Fe5 Ge1 V4 in P4/mmm / PBEsol+DMFT / largest long-lived d-shell local moment in the paramagnetic state: 0.972 μ_B / highest instantaneous on-site magnetic moment of the d electrons: 1.953 μ_B / effective mass enhancement: 2.111
WVSe4 in Cmm2, on the lattice of WMoSe4 / PBEsol+DMFT / largest long-lived d-shell local moment in the paramagnetic state: 0.411 μ_B / highest instantaneous on-site magnetic moment of the d electrons: 1.856 μ_B / effective mass enhancement: 1.294